Calculated properties

Formula  Space group  Case  Functional  Remark  Average nearest-neighbor outward relaxation at the defect site [angstrom]  Maximum host-atom displacement [angstrom]
NbRh2Pt  #123  V_Pt^{×} center, 32 atoms per supercell  r2SCAN  -  -0.051  0.088
GeSi5  C222  neutral Si vacancy (site 1 of 7), 48-atom cell  r2SCAN  -  -0.240  0.327
YRh7  Fm-3m  neutral Y vacancy, 32-atom cell  r2SCAN  -  -0.124  0.124
Nb3Mo9Al4  #115  V_Mo^{×} center (site 3 of 3), 32 atoms per supercell  r2SCAN  -  -0.001  0.160
TiNbGe  #189  V_Ge^{×} center (9-fold site), 27 atoms per supercell  r2SCAN  -  -0.049  0.324
Zr2AgS4  #141  V_S^{×} center, 28 atoms per supercell  r2SCAN  -  -0.412  1.865
Ta2W3S9Se  #160  V_W^{×} center (site 1 of 3), 45 atoms per supercell  r²SCAN+rVV10  -  -0.006  0.421
TiSiNbGe3  #5  Si_Nb^{×} center, 36 atoms per supercell  r2SCAN  -  -0.006  0.292
MgPtNiAl  #216  V_Pt^{×} center, 32 atoms per supercell  r2SCAN  -  -0.093  0.243
Ba2IrO6  P63mc  neutral Ir vacancy, 54-atom cell  r2SCAN  -  -0.059  0.752
InGa6P3Sb4  Cm  neutral In-on-P antisite (site 2 of 3), 42-atom cell  r2SCAN  -  0.159  0.243
Nb14WPt  Cmmm  neutral Nb vacancy (site 3 of 6), 32-atom cell  r2SCAN  -  -0.066  0.090
Pt3Au2Cu4  C2/m  neutral Pt-on-Cu antisite (next to 3 Au, 3 Cu and 6 Pt), 36-atom cell  r2SCAN  -  0.029  0.077
LaIr2GeP  #129  V_P^{×} center, 30 atoms per supercell  r2SCAN  -  0.138  0.360
ordered Mg0.1Cd0.1Zn0.8Te  #1  V_Te^{×} center (site 9 of 10), 40 atoms per supercell  r2SCAN  -  -0.066  1.105
Ba2Mg3Al  #166  V_Mg^{×} center, 24 atoms per supercell  r2SCAN  -  0.145  0.268
Ni3Cu3S8  #166  Cu_Ni^{×} center, 28 atoms per supercell  r2SCAN  -  0.069  0.108
BaSnNb2O8  #2  V_O^{×} center (site 2 of 3), 36 atoms per supercell  HSE06  -  0.249  0.274
Pt4S5Te3  Pm  neutral Pt vacancy (site 1 of 4), 24-atom cell  r²SCAN+rVV10  -  -0.051  0.652
Rb2CrH5  #123  V_Rb^{×} center, 32 atoms per supercell  r2SCAN  not the ground state  0.159  0.305
Mg2CrMn3S8  #166  V_Mn^{×} center, 28 atoms per supercell  PBEsol  -  0.064  0.189
CdZn2STe2  #21  V_Zn^{×} center, 24 atoms per supercell  r2SCAN  -  0.016  0.159
AuAg6In2  #12  V_In^{×} center, 36 atoms per supercell  r2SCAN  -  -0.060  0.119
LaYNiCu  Amm2  neutral Ni-on-Cu antisite, 24-atom cell  r2SCAN  -  -0.030  0.071